Calculated properties

1. splitting of surface-bound PO into adsorbed oxygen and phosphorus atoms on Pt(111): rev-vdW-DF2 TS O···P distance (bond cleavage) 2.21 Å, magnitude of the imaginary frequency at the transition state in the rigid-slab approximation 242 cm-1, net charge on the adsorbate at the saddle point (Bader partitioning) -0.13 e, zero-point energy correction to the forward activation energy -0.05 eV